Calculated properties

According to PBE, Sc2BiAlO6 in R3, rhombohedral has an atomic volume of 11.9 Å^3/atom.

According to PBEsol, Ba3ZrHf2O9 in P4/mmm, tetragonal (-0.5% isotropic strain within the (001) plane) has an ε(0) of 47.9.

At the PBEsol level, TiNbGe2 in Amm2, orthorhombic (+0.75% isotropic strain within the (100) plane) shows a lattice parameter along the a axis of 8.355 angstrom, a lattice parameter b of 3.083 angstrom, a c of 5.070 angstrom, a mass density of 7.274 g/cm³, an average nearest-neighbor distance of 2.704 angstrom and a shortest Ti–X distance (X in the first shell) of 2.693 angstrom.

At the PBEsol level, BaSrPb2O6 in P4/mmm, tetragonal shows a heat of formation of -1.74 eV per atom.

At the PBEsol level, InAl5Sb6 in P3m1, trigonal (remark: doubtful) shows an average ε∞ of 13.22 and a n_avg (long-wavelength limit, mean over directions) of 3.637.

At the HSE06@PBE level, Hf2ZrSSe5 in P3m1 (+1.5% biaxial strain in the (0001) plane) shows a computed direct gap Eg,dir of 1.886 eV.

According to LDA, MoSiC2 in P3m1, trigonal (remark: doubtful) has an electronic density of states near the Fermi level (within about 0.2 eV) of 0.274 states/eV per atom.

According to PBE, CdSnP2 in R3m, rhombohedral (+0.75% axial strain in the [0001] direction) has an electronic density of states near the Fermi level (within about 0.2 eV) of 0.153 states/eV per atom, a Fermi-surface average of vF of 3.204 10⁵ m/s, a ΔE vs. the undeformed cell of 0.393 meV per atom and a σ_uniaxial (tensile > 0) of 0.590 GPa.

At the PBE level, Ga3Al5N8 in P3m1 (P3m1 order with 12% unlike pairs) (remark: doubtful: it includes the strain energy of another functional's geometry) shows an energy relative to the P3m1 ordering with 38% unlike pairs of 0.201 meV per atom.

According to PBE+D3(BJ), Sb4Se3SI4 in Pm, monoclinic (+1% axial strain in the [100] direction) has a maximum first-shell Se–neighbour separation r_max of 2.802 angstrom and a ⟨ε⊥⟩ of -0.215 %.

According to PBEsol, Mg3SeTe2 in P3m1, trigonal (+1% isotropic strain within the (0001) plane) has a lattice parameter along the a axis of 4.475 angstrom, a c of 10.79 angstrom, a mass density of 3.611 g/cm³, an average nearest-neighbor distance of 2.685 angstrom, a shortest Mg–X distance (X in the first shell) of 2.571 angstrom and a maximum first-shell Mg–neighbour separation r_max of 2.788 angstrom.

According to MACE-MPA-0 (machine-learned potential), Ti6GaBSb in P-6, hexagonal (-0.5% axial strain in the [0001] direction) has a ΔE vs. the undeformed cell of 0.120 meV per atom and a σ_uniaxial (tensile > 0) of -0.501 GPa.

At the HSE06@PBE level, InGa2AlO6 in Cm, monoclinic shows a computed direct gap Eg,dir of 4.213 eV.

At the PBEsol level, KBiNb2O6 in I-42m shows an electronic density of states near the Fermi level (within about 0.2 eV) of 0.326 states/eV per atom.

According to MACE-MPA-0 (machine-learned potential), MnCoPt6 in Pmm2 has a compression modulus of 211 GPa.

At the optB88-vdW level, MgZn3S2Se2 in P3m1 shows an electron band mass of 0.16 mₑ.